Relaxed structures from a DFT study of Ti substituting for Ni at the coincidence interface of NiAl(110) with Ta-terminated WC-type TaN(0001)

They can include metastable forms and reference structures, such as a clean host or a free molecule. Learned potentials proposed many of the starting structures, and made any amorphous part.

A periodic cell (Al78N60Ni77Ta80Ti), relaxed in r2SCAN with the first 66 atoms held:
296
Lattice="-8.5906 8.0993 0 -5.7271 -12.149 0 -0.0582 0.4346 23.472" pbc="T T T"
Ni -6.718 -8.091 0.208
Ni -8.602 -3.862 0.227
Ni -9.191 -7.837 0.317
Ni -6.102 -4.305 0.259
Ni -3.56 -4.176 0.258
Ni -12.082 -3.805 0.308
Ni -11.728 -0.152 0.332
Ni -0.564 -0.095 0.284
Ni -8.913 0.208 0.302
Ni -9.167 4.173 0.252
Ni -5.968 4.305 0.345
Al -4.942 -9.923 0.364
Al -4.818 -6.424 0.356
Al -10.448 -5.653 0.384
Al -2.179 -2.166 0.442
Al -10.343 -2.115 0.378
Al -7.555 -1.764 0.414
Al -1.997 1.885 0.4
Al -10.459 2.085 0.374
Al -7.443 2.376 0.408
Al -7.668 6.096 0.378
Al -4.993 -2.033 0.492
Ni -3.462 -0.178 0.512
Ni -6.156 0.343 0.475
Al -4.598 2.141 0.517
Al -7.687 -6.005 0.758
N -4.347 -6.405 20.047
N -5.057 -9.253 20.054
N -7.192 -7.238 20.104
N -9.377 -5.212 20.108
N -6.496 -4.389 20.088
N -3.619 -3.574 20.053
N -11.529 -3.186 20.069
N -8.662 -2.391 20.101
N -5.774 -1.571 20.094
N -2.891 -0.736 20.09
N -10.801 -0.348 20.075
N -7.946 0.446 20.101
N -5.075 1.257 20.11
N -2.199 2.089 20.079
N -10.095 2.502 20.054
N -7.24 3.281 20.074
N -4.354 4.089 20.077
N -9.35 5.323 20.077
N -6.504 6.116 20.08
N -8.64 8.171 20.066
Ta -6.258 -10.439 21.516
Ta -8.389 -8.433 21.543
Ta -5.473 -7.631 21.539
Ta -10.57 -6.49 21.504
Ta -4.807 -4.744 21.475
Ta -12.706 -4.4 21.525
Ta -6.971 -2.798 21.55
Ta -4.045 -1.955 21.532
Ta -12.017 -1.556 21.528
Ta -1.183 -1.141 21.531
Ta -9.159 -0.771 21.541
Ta -11.3 1.288 21.519
Ta -8.502 2.066 21.524
Ta -5.632 2.887 21.543
Ta -10.563 4.123 21.522
Ta -7.689 4.861 21.549
Ta -7.681 -5.612 21.599
Ta -9.924 -3.611 21.555
Ta -6.274 0.002 21.598
Ta -3.388 0.92 21.597
Ni -11.927 -1.964 2.343
Ni -6.303 -10.096 2.404
Al -4.813 -8.105 2.395
Ni -3.376 -6.091 2.351
Ni -11.881 -5.927 2.364
Al -13.408 -3.976 2.354
Al -4.798 -4.035 2.409
Al -1.961 -4.03 2.376
Al -10.438 -3.909 2.394
Ni -8.957 -1.911 2.421
Al -1.954 0.004 2.425
Al -10.432 0.069 2.374
Al -7.598 0.151 2.448
Ni -9.015 2.135 2.378
Al -7.6 4.19 2.378
Al -4.746 4.17 2.45
Ni -9.122 6.126 2.379
Al -7.69 -8.054 2.473
Ni -6.156 -6.05 2.529
Al -7.571 -3.946 2.452
Ni -3.455 -1.994 2.505
Ni -6.213 -1.904 2.534
Al -4.793 0.091 2.517
Ni -3.328 2.072 2.526
Ni -6.14 2.16 2.493
Ni -9.121 -5.97 2.57
Al -4.79 -10.034 4.39
Ni -11.932 -3.923 4.371
Ni -3.359 -3.945 4.425
Al -1.92 -1.95 4.438
Al -10.473 -1.925 4.398
Ni -11.91 0.077 4.391
Ni -0.494 0.069 4.409
Al -10.486 2.12 4.4
Ni -6.174 4.137 4.445
Ni -9.058 4.157 4.382
Al -7.618 6.172 4.384
Al -7.639 -10.039 4.49
Ni -9.08 -7.991 4.513
Ni -6.219 -8.003 4.455
Al -10.512 -5.959 4.491
Al -7.636 -5.984 4.515
Al -4.747 -6.002 4.464
Ni -9.036 -3.953 4.454
Ni -6.205 -3.989 4.472
Al -7.619 -1.925 4.504
Al -4.806 -1.93 4.529
Ni -9.036 0.103 4.451
Ni -6.205 0.122 4.53
Ni -3.352 0.074 4.516
Al -7.625 2.143 4.469
Al -4.758 2.124 4.533
Al -4.759 -7.979 6.432
Ni -11.912 -5.922 6.438
Ni -3.33 -5.942 6.439
Al -13.366 -3.925 6.392
Al -10.491 -3.934 6.441
Ni -11.927 -1.902 6.386
Al -10.482 0.122 6.42
Al -7.591 4.149 6.439
Al -10.47 4.158 6.435
Ni -9.031 6.175 6.403
Ni -6.204 -10.013 6.463
Al -7.629 -7.978 6.519
Ni -6.202 -5.969 6.524
Al -7.637 -3.937 6.527
Al -4.811 -3.93 6.452
Ni -9.055 -1.918 6.465
Ni -3.334 -1.925 6.486
Al -7.636 0.113 6.53
Al -1.893 0.11 6.474
Ni -3.317 2.145 6.534
Ni -9.055 2.157 6.479
Al -4.775 4.158 6.548
Ni -9.074 -5.964 6.557
Ni -6.221 -1.894 6.57
Al -4.755 0.111 6.565
Ni -6.183 2.112 6.553
Al -4.79 -9.942 8.419
Ni -11.984 -3.896 8.392
Ni -3.415 -3.91 8.359
Al -10.469 -1.932 8.416
Al -1.865 -1.9 8.425
Ni -11.884 0.103 8.406
Al -7.557 6.174 8.382
Ni -6.144 -7.886 8.505
Al -4.733 -5.912 8.498
Ni -9.122 -3.946 8.539
Ni -9.123 0.109 8.511
Ni -0.436 0.08 8.455
Al -10.531 2.141 8.458
Al -7.653 2.074 8.547
Ni -8.947 4.152 8.453
Al -7.563 -9.939 8.553
Ni -9.032 -7.961 8.578
Al -10.538 -5.995 8.559
Al -7.627 -5.889 8.573
Ni -6.177 -3.879 8.576
Al -7.674 -1.913 8.579
Al -4.729 -1.85 8.55
Ni -6.213 0.101 8.615
Ni -3.219 0.148 8.559
Al -4.702 2.118 8.589
Ni -6.223 4.085 8.598
Al -1.955 -3.9 10.173
Ni -11.875 -1.957 10.276
Al -4.531 -7.85 10.47
Al -10.782 -4.068 10.473
Al -13.464 -3.615 10.456
Al -10.527 0 10.527
Ni -6.115 -9.582 10.584
Al -7.499 -7.637 10.568
Ni -5.945 -5.769 10.601
Ni -3.421 -5.699 10.615
Al -7.694 -4.001 10.575
Al -4.714 -3.573 10.566
Ni -9.153 -2.051 10.65
Al -4.637 -0.078 10.582
Al -7.802 0.251 10.588
Al -1.781 0.338 10.576
Ni -5.972 1.886 10.638
Al -7.577 3.699 10.641
Al -4.716 4.133 10.596
Ni -6.335 6.008 10.643
Ni -9.268 -5.872 10.723
Ni -6.386 -1.758 10.655
Ni -2.867 -1.765 10.714
Ni -9.546 2.138 10.713
Ni -3.164 2.272 10.673
Ti -8.803 6.137 10.687
Ta -12.006 -1.539 12.766
Ta -10.558 4.121 12.826
Ta -6.305 -10.515 12.861
Ta -8.496 -8.462 12.919
Ta -5.653 -7.654 12.888
Ta -10.567 -6.414 12.909
Ta -7.69 -5.665 12.883
Ta -4.854 -4.87 12.908
Ta -12.655 -4.431 12.88
Ta -9.781 -3.589 12.891
Ta -6.982 -2.78 12.908
Ta -4.199 -1.991 12.881
Ta -9.121 -0.73 12.899
Ta -6.287 0.058 12.909
Ta -3.451 0.85 12.896
Ta -11.256 1.29 12.865
Ta -8.336 2.079 12.899
Ta -5.571 2.903 12.925
Ta -1.312 -1.184 12.957
Ta -7.694 4.939 12.977
N -5.09 -9.279 14.308
N -4.364 -6.446 14.338
N -3.657 -3.597 14.324
N -11.497 -3.179 14.314
N -10.804 -0.352 14.317
N -2.23 2.066 14.346
N -10.063 2.477 14.319
N -8.643 8.142 14.342
N -7.245 -7.25 14.366
N -9.354 -5.215 14.351
N -6.511 -4.416 14.353
N -8.646 -2.366 14.356
N -5.809 -1.573 14.366
N -2.969 -0.766 14.361
N -7.924 0.455 14.374
N -5.08 1.268 14.37
N -7.212 3.294 14.4
N -4.369 4.113 14.385
N -9.368 5.315 14.366
N -6.493 6.141 14.38
Ta -11.994 -1.567 15.731
Ta -11.279 1.265 15.749
Ta -10.566 4.099 15.75
Ta -6.266 -10.481 15.757
Ta -8.418 -8.455 15.785
Ta -5.552 -7.651 15.759
Ta -10.56 -6.42 15.79
Ta -7.7 -5.618 15.781
Ta -4.836 -4.812 15.764
Ta -12.705 -4.391 15.765
Ta -9.844 -3.585 15.768
Ta -6.985 -2.786 15.783
Ta -4.126 -1.977 15.773
Ta -1.262 -1.16 15.783
Ta -9.132 -0.755 15.774
Ta -6.27 0.052 15.791
Ta -3.409 0.86 15.784
Ta -8.416 2.079 15.781
Ta -5.552 2.889 15.798
Ta -7.699 4.915 15.8
N -5.068 -9.262 17.195
N -7.22 -7.235 17.222
N -4.356 -6.431 17.198
N -9.362 -5.209 17.225
N -6.51 -4.406 17.22
N -3.638 -3.589 17.203
N -11.513 -3.181 17.202
N -8.653 -2.377 17.222
N -5.789 -1.569 17.227
N -2.927 -0.754 17.222
N -10.802 -0.354 17.199
N -7.936 0.453 17.226
N -5.072 1.263 17.235
N -2.208 2.076 17.218
N -10.087 2.485 17.2
N -7.221 3.288 17.232
N -4.356 4.098 17.231
N -9.37 5.319 17.217
N -6.502 6.132 17.223
N -8.648 8.157 17.208
Ta -6.261 -10.467 18.645
Ta -5.546 -7.633 18.646
Ta -4.832 -4.799 18.637
Ta -12.705 -4.399 18.649
Ta -11.991 -1.562 18.639
Ta -11.277 1.273 18.638
Ta -10.558 4.112 18.64
Ta -8.409 -8.449 18.666
Ta -10.558 -6.428 18.662
Ta -7.695 -5.615 18.683
Ta -9.845 -3.592 18.664
Ta -6.984 -2.78 18.669
Ta -4.113 -1.961 18.66
Ta -1.249 -1.152 18.658
Ta -9.131 -0.761 18.662
Ta -6.264 0.049 18.682
Ta -3.399 0.867 18.678
Ta -8.417 2.073 18.659
Ta -5.55 2.879 18.674
Ta -7.697 4.914 18.663

A periodic cell (Al78N60Ni77Ta80Ti), relaxed in r2SCAN with the first 66 atoms held:
296
Lattice="-8.5906 8.0993 0 -5.7271 -12.149 0 -0.0582 0.4346 23.472" pbc="T T T"
Ni -6.718 -8.091 0.208
Ni -8.602 -3.862 0.227
Ni -9.191 -7.837 0.317
Ni -6.102 -4.305 0.259
Ni -3.56 -4.176 0.258
Ni -12.082 -3.805 0.308
Ni -11.728 -0.152 0.332
Ni -0.564 -0.095 0.284
Ni -8.913 0.208 0.302
Ni -9.167 4.173 0.252
Ni -5.968 4.305 0.345
Al -4.942 -9.923 0.364
Al -4.818 -6.424 0.356
Al -10.448 -5.653 0.384
Al -2.179 -2.166 0.442
Al -10.343 -2.115 0.378
Al -7.555 -1.764 0.414
Al -1.997 1.885 0.4
Al -10.459 2.085 0.374
Al -7.443 2.376 0.408
Al -7.668 6.096 0.378
Al -4.993 -2.033 0.492
Ni -3.462 -0.178 0.512
Ni -6.156 0.343 0.475
Al -4.598 2.141 0.517
Al -7.687 -6.005 0.758
N -4.347 -6.405 20.047
N -5.057 -9.253 20.054
N -7.192 -7.238 20.104
N -9.377 -5.212 20.108
N -6.496 -4.389 20.088
N -3.619 -3.574 20.053
N -11.529 -3.186 20.069
N -8.662 -2.391 20.101
N -5.774 -1.571 20.094
N -2.891 -0.736 20.09
N -10.801 -0.348 20.075
N -7.946 0.446 20.101
N -5.075 1.257 20.11
N -2.199 2.089 20.079
N -10.095 2.502 20.054
N -7.24 3.281 20.074
N -4.354 4.089 20.077
N -9.35 5.323 20.077
N -6.504 6.116 20.08
N -8.64 8.171 20.066
Ta -6.258 -10.439 21.516
Ta -8.389 -8.433 21.543
Ta -5.473 -7.631 21.539
Ta -10.57 -6.49 21.504
Ta -4.807 -4.744 21.475
Ta -12.706 -4.4 21.525
Ta -6.971 -2.798 21.55
Ta -4.045 -1.955 21.532
Ta -12.017 -1.556 21.528
Ta -1.183 -1.141 21.531
Ta -9.159 -0.771 21.541
Ta -11.3 1.288 21.519
Ta -8.502 2.066 21.524
Ta -5.632 2.887 21.543
Ta -10.563 4.123 21.522
Ta -7.689 4.861 21.549
Ta -7.681 -5.612 21.599
Ta -9.924 -3.611 21.555
Ta -6.274 0.002 21.598
Ta -3.388 0.92 21.597
Ni -3.379 -6.119 2.344
Ni -11.928 -1.983 2.338
Ni -6.304 -10.131 2.411
Al -4.819 -8.134 2.39
Ni -11.892 -5.964 2.372
Al -4.82 -4.073 2.41
Al -1.972 -4.054 2.37
Al -13.407 -4.007 2.359
Al -10.46 -3.939 2.398
Ni -8.974 -1.949 2.431
Al -10.434 0.036 2.37
Al -1.961 -0.033 2.433
Al -7.615 0.106 2.448
Ni -9.018 2.105 2.367
Al -4.771 4.122 2.447
Al -7.616 4.165 2.373
Ni -9.124 6.1 2.385
Al -7.717 -8.1 2.456
Ni -6.173 -6.097 2.523
Al -7.608 -3.995 2.471
Ni -6.245 -1.972 2.541
Ni -3.47 -2.029 2.512
Al -4.827 0.037 2.514
Ni -3.354 2.013 2.521
Ni -6.169 2.122 2.487
Ni -9.161 -6.018 2.563
Ni -6.24 -8.088 4.432
Al -4.764 -6.075 4.441
Ni -11.938 -3.994 4.382
Ni -3.375 -4.012 4.418
Al -13.367 -2.003 4.388
Al -10.494 -1.998 4.418
Al -1.936 -2.013 4.449
Ni -11.905 0.012 4.378
Ni -0.487 0.002 4.424
Al -10.497 2.057 4.38
Ni -9.075 4.093 4.373
Ni -6.215 4.066 4.437
Al -7.634 6.107 4.406
Al -7.662 -10.122 4.472
Ni -9.127 -8.081 4.495
Al -7.686 -6.07 4.485
Al -10.556 -6.042 4.515
Ni -6.246 -4.067 4.481
Ni -9.092 -4.04 4.473
Al -7.669 -2.012 4.526
Al -4.841 -2.013 4.531
Ni -9.064 0.032 4.463
Ni -6.258 0.03 4.535
Ni -3.398 -0.002 4.504
Al -4.815 2.038 4.514
Al -7.656 2.067 4.465
Ni -6.188 -10.121 6.407
Al -4.76 -8.099 6.398
Ni -6.262 -6.098 6.438
Ni -3.337 -6.032 6.387
Al -13.355 -4.047 6.419
Al -4.837 -4.031 6.449
Ni -11.919 -2.01 6.446
Al -1.937 0.002 6.436
Al -7.629 4.048 6.432
Al -10.516 4.076 6.432
Ni -9.051 6.093 6.444
Al -7.664 -8.105 6.475
Ni -11.963 -6.073 6.519
Al -10.53 -4.064 6.492
Al -7.687 -4.054 6.537
Ni -9.124 -2.032 6.518
Ni -3.377 -2.03 6.504
Al -10.523 0.01 6.453
Al -4.82 -0.003 6.548
Ni -9.1 2.044 6.458
Ni -3.395 2.031 6.474
Al -4.822 4.037 6.536
Ni -9.111 -6.096 6.551
Ni -6.278 -2.017 6.572
Al -7.698 -0.005 6.555
Ni -6.249 1.993 6.551
Al -4.846 -6.065 8.331
Al -7.684 -10.106 8.401
Ni -6.144 -8.125 8.426
Ni -3.479 -4.016 8.432
Al -13.321 -2.091 8.423
Ni -0.515 0.017 8.38
Al -10.561 2.019 8.425
Ni -9.013 4.028 8.37
Ni -9.054 -8.106 8.548
Al -7.635 -6.068 8.544
Ni -11.995 -4.154 8.496
Al -1.875 -2.014 8.461
Ni -11.971 0.015 8.467
Ni -3.3 -0.007 8.507
Al -7.724 1.959 8.548
Al -7.684 6.011 8.529
Al -10.557 -6.17 8.564
Ni -9.137 -4.103 8.581
Ni -6.208 -4.019 8.558
Al -10.565 -2.115 8.553
Al -7.72 -2.032 8.593
Al -4.795 -1.957 8.556
Ni -9.213 -0.051 8.566
Ni -6.264 0.009 8.619
Al -4.758 2.002 8.57
Ni -6.272 3.951 8.6
Ni -6.27 -10.127 10.223
Al -10.521 4.035 10.168
Al -13.633 -4.176 10.444
Al -4.709 -8.454 10.492
Al -7.395 -7.998 10.508
Ni -6.115 -5.937 10.537
Al -1.918 0.104 10.522
Ti -3.684 -6.031 10.649
Al -10.682 -4.452 10.565
Al -7.693 -4.045 10.588
Al -4.877 -3.609 10.613
Ni -11.952 -2.483 10.611
Al -10.666 -0.248 10.593
Al -4.659 -0.125 10.58
Al -7.85 0.196 10.602
Ni -6.026 1.865 10.625
Ni -3.222 2.154 10.628
Al -7.738 3.657 10.594
Al -4.738 4.089 10.575
Ni -8.932 -6.136 10.664
Ni -9.173 -2.148 10.675
Ni -2.976 -1.989 10.652
Ni -6.427 -1.758 10.663
Ni -9.059 5.783 10.685
Ni -6.53 5.872 10.699
Ni -9.662 1.924 10.754
Ta -6.25 -10.47 12.748
Ta -10.538 4.111 12.825
Ta -8.496 -8.432 12.894
Ta -5.555 -7.59 12.892
Ta -10.542 -6.4 12.885
Ta -7.663 -5.647 12.891
Ta -12.629 -4.375 12.889
Ta -9.785 -3.54 12.904
Ta -6.983 -2.772 12.918
Ta -4.176 -1.962 12.878
Ta -11.966 -1.492 12.891
Ta -1.221 -1.176 12.873
Ta -9.103 -0.724 12.923
Ta -6.27 0.071 12.908
Ta -3.416 0.875 12.885
Ta -8.325 2.083 12.89
Ta -5.567 2.914 12.908
Ta -7.659 4.973 12.936
Ta -4.841 -4.858 12.954
Ta -11.221 1.263 12.957
N -5.06 -9.248 14.328
N -9.342 -5.194 14.349
N -3.628 -3.578 14.326
N -11.48 -3.156 14.344
N -2.923 -0.756 14.323
N -2.21 2.082 14.313
N -10.036 2.498 14.347
N -9.35 5.335 14.331
N -8.628 8.169 14.306
N -7.222 -7.234 14.362
N -4.333 -6.427 14.38
N -6.507 -4.397 14.373
N -8.633 -2.354 14.378
N -5.79 -1.56 14.363
N -10.766 -0.349 14.394
N -7.903 0.47 14.381
N -5.061 1.282 14.357
N -7.199 3.32 14.378
N -4.357 4.131 14.366
N -6.471 6.149 14.358
Ta -6.255 -10.466 15.729
Ta -10.545 4.118 15.747
Ta -8.403 -8.445 15.769
Ta -5.544 -7.639 15.771
Ta -10.547 -6.409 15.779
Ta -7.69 -5.609 15.784
Ta -4.823 -4.796 15.783
Ta -12.696 -4.381 15.76
Ta -9.83 -3.578 15.78
Ta -6.969 -2.774 15.791
Ta -4.105 -1.963 15.765
Ta -11.981 -1.555 15.771
Ta -1.243 -1.145 15.752
Ta -9.111 -0.743 15.794
Ta -6.249 0.064 15.789
Ta -3.389 0.871 15.767
Ta -11.259 1.281 15.787
Ta -8.395 2.096 15.781
Ta -5.537 2.902 15.785
Ta -7.684 4.931 15.782
N -5.067 -9.256 17.202
N -7.214 -7.229 17.222
N -4.347 -6.42 17.213
N -9.355 -5.205 17.227
N -6.501 -4.397 17.227
N -3.624 -3.576 17.205
N -11.505 -3.179 17.214
N -8.641 -2.371 17.232
N -5.775 -1.559 17.227
N -2.911 -0.744 17.21
N -10.787 -0.346 17.223
N -7.921 0.464 17.231
N -5.058 1.273 17.229
N -2.197 2.083 17.205
N -10.07 2.499 17.21
N -7.208 3.3 17.225
N -4.347 4.106 17.221
N -9.359 5.332 17.204
N -6.493 6.14 17.215
N -8.642 8.167 17.194
Ta -6.258 -10.464 18.638
Ta -4.827 -4.793 18.642
Ta -12.702 -4.396 18.647
Ta -1.243 -1.146 18.649
Ta -11.27 1.28 18.65
Ta -10.55 4.12 18.64
Ta -8.405 -8.446 18.66
Ta -5.543 -7.629 18.651
Ta -10.554 -6.426 18.658
Ta -7.691 -5.612 18.684
Ta -9.84 -3.59 18.668
Ta -6.977 -2.776 18.673
Ta -4.105 -1.954 18.657
Ta -11.987 -1.559 18.65
Ta -9.123 -0.756 18.67
Ta -6.256 0.054 18.681
Ta -3.392 0.871 18.67
Ta -8.409 2.08 18.659
Ta -5.544 2.883 18.669
Ta -7.692 4.919 18.657

A periodic cell (Al78N60Ni77Ta80Ti), relaxed in r2SCAN with the first 66 atoms held:
296
Lattice="-8.5906 8.0993 0 -5.7271 -12.149 0 -0.0582 0.4346 23.472" pbc="T T T"
Ni -6.718 -8.091 0.208
Ni -8.602 -3.862 0.227
Ni -9.191 -7.837 0.317
Ni -6.102 -4.305 0.259
Ni -3.56 -4.176 0.258
Ni -12.082 -3.805 0.308
Ni -11.728 -0.152 0.332
Ni -0.564 -0.095 0.284
Ni -8.913 0.208 0.302
Ni -9.167 4.173 0.252
Ni -5.968 4.305 0.345
Al -4.942 -9.923 0.364
Al -4.818 -6.424 0.356
Al -10.448 -5.653 0.384
Al -2.179 -2.166 0.442
Al -10.343 -2.115 0.378
Al -7.555 -1.764 0.414
Al -1.997 1.885 0.4
Al -10.459 2.085 0.374
Al -7.443 2.376 0.408
Al -7.668 6.096 0.378
Al -4.993 -2.033 0.492
Ni -3.462 -0.178 0.512
Ni -6.156 0.343 0.475
Al -4.598 2.141 0.517
Al -7.687 -6.005 0.758
N -4.347 -6.405 20.047
N -5.057 -9.253 20.054
N -7.192 -7.238 20.104
N -9.377 -5.212 20.108
N -6.496 -4.389 20.088
N -3.619 -3.574 20.053
N -11.529 -3.186 20.069
N -8.662 -2.391 20.101
N -5.774 -1.571 20.094
N -2.891 -0.736 20.09
N -10.801 -0.348 20.075
N -7.946 0.446 20.101
N -5.075 1.257 20.11
N -2.199 2.089 20.079
N -10.095 2.502 20.054
N -7.24 3.281 20.074
N -4.354 4.089 20.077
N -9.35 5.323 20.077
N -6.504 6.116 20.08
N -8.64 8.171 20.066
Ta -6.258 -10.439 21.516
Ta -8.389 -8.433 21.543
Ta -5.473 -7.631 21.539
Ta -10.57 -6.49 21.504
Ta -4.807 -4.744 21.475
Ta -12.706 -4.4 21.525
Ta -6.971 -2.798 21.55
Ta -4.045 -1.955 21.532
Ta -12.017 -1.556 21.528
Ta -1.183 -1.141 21.531
Ta -9.159 -0.771 21.541
Ta -11.3 1.288 21.519
Ta -8.502 2.066 21.524
Ta -5.632 2.887 21.543
Ta -10.563 4.123 21.522
Ta -7.689 4.861 21.549
Ta -7.681 -5.612 21.599
Ta -9.924 -3.611 21.555
Ta -6.274 0.002 21.598
Ta -3.388 0.92 21.597
Ni -3.374 -6.118 2.341
Ni -11.927 -1.98 2.336
Ni -6.304 -10.125 2.408
Al -4.816 -8.129 2.389
Ni -11.887 -5.952 2.374
Al -4.811 -4.068 2.414
Al -1.97 -4.052 2.372
Al -13.41 -4.003 2.354
Al -10.446 -3.934 2.395
Ni -8.96 -1.945 2.428
Al -10.429 0.04 2.367
Al -1.96 -0.025 2.43
Al -7.603 0.114 2.449
Ni -9.015 2.111 2.372
Al -7.608 4.171 2.371
Ni -9.126 6.101 2.379
Al -7.707 -8.089 2.463
Ni -6.168 -6.09 2.532
Al -7.589 -3.986 2.473
Ni -6.23 -1.957 2.545
Ni -3.464 -2.025 2.512
Al -4.815 0.05 2.518
Ni -3.346 2.032 2.526
Ni -6.158 2.133 2.486
Al -4.761 4.135 2.451
Ni -9.143 -6.007 2.572
Ni -6.227 -8.073 4.438
Ni -11.941 -3.983 4.371
Ni -3.365 -3.997 4.428
Al -13.371 -1.992 4.383
Al -10.48 -1.988 4.401
Al -1.924 -2.001 4.449
Ni -11.899 0.018 4.374
Ni -0.492 0.016 4.415
Al -10.491 2.065 4.384
Ni -9.065 4.098 4.368
Ni -6.211 4.077 4.439
Al -7.635 6.118 4.402
Al -7.653 -10.102 4.482
Ni -9.109 -8.06 4.506
Al -7.659 -6.054 4.506
Al -4.747 -6.061 4.45
Al -10.549 -6.029 4.508
Ni -6.221 -4.058 4.499
Ni -9.068 -4.027 4.474
Al -7.648 -2 4.526
Al -4.822 -1.998 4.54
Ni -9.048 0.044 4.45
Ni -6.235 0.041 4.543
Ni -3.377 0.013 4.509
Al -7.642 2.075 4.466
Al -4.795 2.054 4.524
Ni -6.182 -10.067 6.427
Al -4.737 -8.07 6.4
Ni -3.319 -6.01 6.411
Al -13.366 -4.024 6.404
Ni -11.914 -2.014 6.398
Al -10.502 0.024 6.43
Al -10.489 4.086 6.426
Al -7.626 4.059 6.44
Ni -9.046 6.099 6.448
Al -7.645 -8.074 6.492
Ni -9.105 -6.076 6.541
Ni -6.209 -6.068 6.482
Ni -11.969 -6.05 6.507
Al -10.53 -4.05 6.459
Al -7.661 -4.037 6.546
Al -4.819 -4.01 6.476
Ni -9.113 -2.026 6.503
Ni -3.338 -2.005 6.504
Al -7.676 0.008 6.545
Al -1.913 0.033 6.452
Ni -9.083 2.052 6.461
Ni -3.363 2.058 6.505
Al -4.819 4.056 6.528
Ni -6.254 -2.008 6.588
Al -4.789 0.017 6.556
Ni -6.234 2.008 6.554
Ni -6.094 -8.041 8.449
Al -4.716 -6.037 8.411
Ni -3.404 -3.991 8.398
Al -13.315 -2.024 8.405
Ni -11.909 -0.012 8.422
Ni -0.477 0.058 8.396
Ni -9.02 4.024 8.395
Al -7.615 -10.063 8.465
Ni -9.088 -8.101 8.531
Al -7.648 -6.044 8.517
Ni -12.002 -4.103 8.454
Ni -9.18 -4.078 8.527
Al -10.551 -2.082 8.514
Al -1.847 -1.977 8.485
Al -4.749 -1.939 8.547
Ni -9.185 -0.034 8.536
Ni -3.256 0.035 8.528
Al -10.547 2.022 8.463
Al -7.668 6.026 8.529
Al -10.569 -6.144 8.564
Al -7.722 -2.014 8.58
Ni -6.243 0.007 8.615
Al -7.707 1.964 8.56
Al -4.745 2.007 8.575
Ni -6.263 3.96 8.584
Ni -6.193 -3.973 8.655
Al -10.51 4.068 10.196
Ni -6.097 -10.005 10.346
Al -7.456 -8.049 10.445
Al -13.572 -4.131 10.428
Al -4.596 -8.154 10.477
Al -10.716 -4.358 10.539
Ni -11.977 -2.327 10.511
Al -1.848 0.204 10.534
Ni -8.97 -6.145 10.624
Ni -3.478 -5.851 10.584
Al -7.873 -3.992 10.567
Al -4.637 -3.578 10.621
Ni -6.39 -1.827 10.623
Al -10.608 -0.144 10.555
Al -4.642 -0.143 10.584
Al -7.822 0.161 10.589
Ni -6.012 1.842 10.636
Ni -3.227 2.171 10.634
Al -7.68 3.683 10.597
Al -4.755 4.086 10.574
Ti -6.026 -5.852 10.749
Ni -9.216 -2.1 10.677
Ni -2.882 -1.891 10.715
Ni -9.561 1.991 10.733
Ni -8.998 5.816 10.702
Ni -6.484 5.904 10.704
Ta -6.281 -10.512 12.803
Ta -11.993 -1.498 12.847
Ta -10.547 4.126 12.831
Ta -8.511 -8.43 12.886
Ta -5.601 -7.653 12.896
Ta -10.561 -6.397 12.888
Ta -7.731 -5.612 12.919
Ta -12.639 -4.384 12.887
Ta -9.805 -3.534 12.909
Ta -6.97 -2.794 12.883
Ta -4.16 -1.971 12.895
Ta -1.231 -1.176 12.886
Ta -9.117 -0.709 12.913
Ta -6.277 0.056 12.9
Ta -3.425 0.869 12.887
Ta -11.254 1.294 12.87
Ta -8.331 2.085 12.888
Ta -5.571 2.911 12.912
Ta -7.667 4.968 12.947
Ta -4.806 -4.806 12.974
N -5.074 -9.266 14.329
N -11.488 -3.154 14.34
N -2.927 -0.756 14.335
N -10.786 -0.33 14.345
N -2.224 2.081 14.322
N -10.053 2.486 14.321
N -9.353 5.334 14.343
N -8.639 8.16 14.325
N -7.236 -7.231 14.354
N -4.354 -6.436 14.358
N -9.361 -5.188 14.364
N -6.499 -4.402 14.366
N -3.628 -3.567 14.352
N -8.635 -2.352 14.36
N -5.798 -1.565 14.358
N -7.912 0.467 14.374
N -5.07 1.278 14.355
N -7.206 3.317 14.38
N -4.366 4.129 14.365
N -6.48 6.148 14.364
Ta -6.263 -10.468 15.743
Ta -10.55 4.113 15.749
Ta -8.412 -8.445 15.771
Ta -5.549 -7.641 15.768
Ta -10.554 -6.409 15.783
Ta -7.697 -5.608 15.79
Ta -4.825 -4.8 15.786
Ta -12.701 -4.382 15.763
Ta -9.837 -3.573 15.78
Ta -6.975 -2.773 15.784
Ta -4.112 -1.961 15.774
Ta -11.987 -1.553 15.756
Ta -1.249 -1.149 15.762
Ta -9.119 -0.742 15.782
Ta -6.258 0.062 15.786
Ta -3.397 0.871 15.772
Ta -11.268 1.279 15.761
Ta -8.405 2.091 15.776
Ta -5.544 2.898 15.787
Ta -7.691 4.927 15.786
N -5.068 -9.256 17.199
N -7.218 -7.229 17.222
N -4.351 -6.423 17.206
N -9.36 -5.203 17.227
N -6.505 -4.397 17.226
N -3.627 -3.578 17.207
N -11.51 -3.176 17.209
N -8.645 -2.37 17.226
N -5.781 -1.56 17.226
N -2.916 -0.744 17.215
N -10.794 -0.344 17.209
N -7.927 0.462 17.226
N -5.064 1.271 17.229
N -2.203 2.084 17.209
N -10.077 2.494 17.202
N -7.214 3.296 17.225
N -4.352 4.105 17.222
N -9.363 5.328 17.208
N -6.498 6.139 17.217
N -8.645 8.165 17.199
Ta -6.259 -10.464 18.642
Ta -5.545 -7.629 18.649
Ta -4.829 -4.794 18.642
Ta -12.704 -4.396 18.648
Ta -11.989 -1.558 18.646
Ta -11.273 1.278 18.643
Ta -10.553 4.118 18.64
Ta -8.408 -8.446 18.662
Ta -10.557 -6.426 18.66
Ta -7.693 -5.612 18.685
Ta -9.843 -3.589 18.668
Ta -6.98 -2.776 18.671
Ta -4.108 -1.955 18.66
Ta -1.245 -1.147 18.653
Ta -9.127 -0.756 18.665
Ta -6.26 0.054 18.68
Ta -3.395 0.871 18.673
Ta -8.412 2.078 18.657
Ta -5.547 2.882 18.67
Ta -7.694 4.918 18.659
